Calculated properties

bond scission of adsorbed CFO that gives CF* and O* on cobalt (0001) / rev-vdW-DF2 / transition-state O–C bond length for the bond being broken 1.77 angstrom / imaginary frequency of the transition state (magnitude, rigid slab) 512 cm⁻¹ / Q<sub>ads</sub>^TS (Bader, net) -1.04 e / change in forward activation energy on including zero-point energy -0.06 eV
tungsten (W) [#229], stretched along [100], otherwise unconstrained / r2SCAN / relative change in volume ΔV/V<sub>0</sub> under 15% tensile strain 5.1 % / relative change in volume ΔV/V<sub>0</sub> under 17.5% tensile strain 5.4 % / relative change in volume ΔV/V<sub>0</sub> under 20% tensile strain 5.3 %
rhodium aluminide (RhAl) [#221], Ru<sub>Al</sub> / RPBE (remark: it's magnetic in only some functionals) / Ru defect site moment along the supercell's total magnetic moment 1.12 μ_B
H-covered Si(001)-2×1, with one C atom just under the site, reaction H* + H* → H2(g) (recombinative desorption) at neighbouring atoms of two dimers in one row (Si-H and Si-H), 2.36 nm² cell / transition-state theory on r²SCAN+rVV10 (remark: this method missed its lab check on barriers) / common logarithm of the reaction rate constant over the barrier (s⁻¹) at T = 400 °C -6.0 / common logarithm of the reaction rate constant over the barrier (s⁻¹) at T = 600 °C -1.5 / common logarithm of the reaction rate constant over the barrier (s⁻¹) at T = 800 °C 1.3 / common logarithm of the reaction rate constant over the barrier (s⁻¹) at T = 1000 °C 3.3
dissociation of aqueous [Zr(C<sub>2</sub>H<sub>3</sub>O<sub>2</sub>)(OH)<sub>3</sub>(H<sub>2</sub>O)<sub>2</sub>] into H⁺ and [Zr(C<sub>2</sub>H<sub>3</sub>O<sub>2</sub>)(OH)<sub>4</sub>(H<sub>2</sub>O)]⁻, ligand, in any protonation state: acetate / DLPNO-CCSD(T)/CBS//B3LYP-D4 plus ωB97M-V/SMD solvation with no outer waters and a literature proton hydration energy (remark: the same calculation in ωB97M-V/SMD missed its lab check; the method's mean absolute error on like measurements is 4.4 log units) / dissociation constant (pKa, 25 °C) 8.4
amorphous In-Ga-Zn-O (In:Ga:Zn = 1:3:6), In atom (neighbours O at 2.08, 2.14, 2.16, 2.18 and 2.19 Å; nearest metal Zn at 2.93 Å; 3.89 Å from the defect) at an O vacancy holding one H (charge 0; as H on metal; the missing O was bonded to 1 In and 2 Zn; nearest metals Zn at 1.8 Å, In at 2.2 Å, Zn at 2.5 Å, Zn at 2.8 Å and Zn at 3.0 Å) / LAK on r²SCAN geometries (remark: not checked against measurements; a learned potential made the glass; it may ionize in a larger cell; the isotropic part lacks core polarization; this form is never the stable one in HSE06) / A<sub>iso</sub>(¹¹⁵In) 81.0 MHz / principal hyperfine parameter A<sub>ii</sub> of ¹¹⁵In (smallest in magnitude) 73.0 MHz / intermediate-magnitude principal value of the ¹¹⁵In hyperfine tensor 74.0 MHz / largest-magnitude eigenvalue of the In-115 hyperfine matrix 95.0 MHz
slab model of the monoclinic HfO<sub>2</sub> (100) surface (P21/c, free-standing, 6 cation layers), surface loading of 3 H<sub>2</sub>O for every 27 Å² of each face / r²SCAN+rVV10 (remark: not checked against measurements; some molecules are loosely bound and turn easily; sensitive to the arrangement of H) / vacuum-level difference ΔE<sub>vac</sub> between the two sides (absolute value) 1.23 eV / change in ionization potential relative to the bare film (from the bulk VBM, averaged over both surfaces) -0.82 eV
wurtzite AlN with Sc on 33.3% of the cation sites, stress-free, one quasi-random Al32Sc16N48 cell / LDA (remark: the same calculation in r2SCAN+rVV10 missed its lab check) / high-frequency dielectric constant perpendicular to the c axis 5.35 / out-of-plane optical dielectric constant (parallel to c) 5.66
clean GaN(10-10) surface, ordered monolayer of the thiol C18H38S (R-SH → RS* + H*, R = octadecyl, H* on a surface anion), grafting density 2.43 molecules/nm², 2 per simulation cell / rev-vdW-DF2 (remark: not checked against measurements) / SAM formation energy per molecule vs the unfunctionalized surface and gas-phase precursor (negative if exothermic) -4.10 eV / areal reaction energy ΔE/A (uncoated surface and gas as reference, ΔE < 0 favorable) -10.0 eV/nm²
O⁻ production by DEA to gas-phase TaO<sub>2</sub>(OH) with TaO(OH) as the neutral fragment / r²SCAN-D4//ωB97X-D3(BJ) (remark: not checked against measurements) / E<sub>th</sub> (thermochemical, 0 K) 5.34 eV
gaseous NbF3Cl2⁺, doublet, cation of: dichlorotrifluoroniobium / ωB97X-D3(BJ) / maximum Cl-Nb-F angle 151 ° / narrowest F–Nb–F angle 101 ° / largest ∠F–Nb–F 113 °
Ge in place of one Ir atom 2.2 Å below the stepped Ir(211) surface / r²SCAN+rVV10 on rescaled rev-vdW-DF2 geometries (remark: the same calculation in rev-vdW-DF2 missed its lab check on pure metals) / energy to replace one iridium atom with germanium using the elemental solids as reservoirs 0.00 eV / ΔE<sub>seg</sub> (this site minus the equivalent site at 4.6 Å depth) -0.51 eV
glassy Nb<sub>2</sub>O<sub>5</sub>, one Ne atom, min.-energy site, 1 cell, d(center–nearest atom) = 2.61 Å in pristine glass, min. contact d(Ne···O) = 2.67 Å / r²SCAN on r²SCAN+rVV10 geometries (remark: not checked against measurements; a learned potential made the glass) / binding energy of the dissolved species in the host (free gas as zero, negative if bound) 0.04 eV
titanium nitride (TiN) [#225] / r2SCAN (remark: not checked against measurements) / area-normalised bulk conductance in the ballistic limit ([011] direction, 300 K) 1.26 ×10¹⁵ S/m²
gaseous Si(OH)(OtBu)2, name: bis(tert-butoxo)(hydroxo)silicon / binary-encounter-Bethe (BEB) theory on Hartree-Fock orbitals with an ωB97M-V threshold (remark: not checked against measurements) / Maxwellian electron-impact ionization rate coefficient at T<sub>e</sub> = 2 eV 6e-16 m³/s / Maxwellian electron-impact ionization rate coefficient at T<sub>e</sub> = 3 eV 4.3e-15 m³/s / Maxwellian electron-impact ionization rate coefficient at T<sub>e</sub> = 5 eV 2.9e-14 m³/s / Maxwellian electron-impact ionization rate coefficient at T<sub>e</sub> = 10 eV 1.7e-13 m³/s
clean Cu(111) surface, RuO4 adsorbed on a full inhibitor layer of CF3COOH (bound by CF3COOH → C2O2F3* + ½ H2; 6.1 per nm²), supercell area 1.48 nm², p<sub>gas</sub> = 10 Pa / transition-state theory on r²SCAN+rVV10 (remark: not checked against measurements; it binds more strongly between the inhibitors; rates may be too high at low temperature; with estimated vibrations) / log10 of the equilibrium site occupancy (fraction of sites) by the intact molecule at 250 °C, neglecting reactions -9.7